According to MS0, Ru_{Al}[0] (site 2 of 2) in Ba2RuAlO6 (R-3m, No. 166) (40-atom cell, from the pure elements) (remark: not the ground state; doubtful: it includes the strain energy of another functional's geometry) has a formation energy of 5.21 eV.
At the vdW-DF-cx level, Sr9LaPd4In2 (C2/m) (far pair) (remark: doubtful: it includes the strain energy of another functional's geometry) shows an interaction energy of the pair (negative for attraction) of 0.064 eV.